Calculations on the (110) surface plane of Cu₂P (space group Fm3̄m) with r²SCAN yield a specific surface energy of 0.99 J m-2.
With r²SCAN, we obtain for Ti10BSb6 (space group P-31m) a shear modulus G of 63 GPa and an elastic modulus of 161 GPa.
Calculations on the (110) surface plane of Ba₃Bi₂O (space group Cmcm) with r2SCAN+rVV10 yield a specific surface energy of 0.52 J m-2.
Calculations on Ca2AlPCl4 (space group P-3m1) with r²SCAN yield a formation enthalpy of -2.08 eV atom⁻¹.
With r2SCAN+D4, we obtain for 2H-LaBr₂ (space group P6₃/mmc) a shear modulus G of 10 GPa and an elastic modulus of 25 GPa.
With r²SCAN, we obtain for the (11-1) surface of Pd5Ge3 (space group C2/c) (remark: perhaps lowered by a distortion) a specific surface energy of 1.06 J m-2.
Calculations on BaSrCuH4F (space group Ama2) with r2SCAN+rVV10 yield a formation enthalpy of -1.20 eV atom⁻¹.
Calculations on MgIn9 (space group P4/mmm) with r2SCAN+rVV10 yield a formation enthalpy of -0.03 eV atom⁻¹.
Calculations on Mg7Fe2O9 (space group C2/m) with r2SCAN+U yield a site magnetic moment (max.) of 3.42 μB, a magnetic polarization J of 0.00 T and an energy by which FM order is favored over the best competing order of -48 meV per magnetic atom.
With the study of a defect (r2SCAN, along one configuration coordinate), we obtain for Li on Zn's site in CdZnS2 (space group Pna21) a FWHM of the defect emission band at 300 K of 0.34 eV and a total Huang-Rhys (HR) factor of the defect centre of 12.6.
With r²SCAN, we obtain for Fe6Ga5 (space group C2/m) a compression modulus of 136 GPa.
With HSE, we obtain for Rh₆In₃AsS₄ (space group P2) a formation enthalpy of -0.66 eV atom⁻¹.